r2SCAN run on Cr-doped wurtzite GaN with Cr on 8.33% of cation sites, fully relaxed Ga44Cr4N48 supercell, one special quasi-random structure (remark: not checked against measurements; the gap is narrow, which makes responses unsure) finished: static relative permittivity ε_r normal to c at constant strain = 10.65, static dielectric tensor component ε_33 at fixed strain = 12.26
HSE06 run on Sc-substituted wurtzite Zn0.67Mg0.33O (cation-site fraction 12.5%) with compensating cation vacancies (cation-site fraction 6.25%), fully relaxed Zn23Mg16Sc6O48 supercell, one special quasi-random structure (remark: not checked against measurements) finished: static relative permittivity ε_r normal to c at constant strain = 7.39, static dielectric tensor component ε_33 at fixed strain = 10.98
HSE06 run on wurtzite ZnO with Mn on 33.3% of the cation sites, stress-free, one quasi-random Zn32Mn16O48 cell (remark: not checked against measurements; an electronic state is unsure) finished: static relative permittivity ε_r normal to c at constant strain = 8.45, static dielectric tensor component ε_33 at fixed strain = 9.40
PBEsol run on wurtzite ZnO with Li on 16.7% of the cation sites and Ga on 16.7% of the cation sites, stress-free, one quasi-random Zn32Li8Ga8O48 cell (remark: not checked against measurements) finished: static relative permittivity ε_r normal to c at constant strain = 9.79, static dielectric tensor component ε_33 at fixed strain = 10.55
HSE06 run on Ca-doped wurtzite ZnS with Ca on 8.33% of cation sites, fully relaxed Zn44Ca4S48 supercell, one special quasi-random structure (remark: not checked against measurements) finished: static relative permittivity ε_r normal to c at constant strain = 8.15, static dielectric tensor component ε_33 at fixed strain = 8.92, in-plane optical dielectric constant (perpendicular to c) = 4.94, electronic dielectric constant along [0001] = 5.03
r2SCAN run on calcium- and zirconium-codoped wurtzite GaN, with 16.7% and 16.7% of cation sites occupied, respectively, (0001) epitaxial film, +2% biaxial strain, alloy modeled by one Ga32Ca8Zr8N48 SQS (remark: not checked against measurements) finished: static relative permittivity ε_r normal to c at constant strain = 12.28, static dielectric tensor component ε_33 at fixed strain = 15.64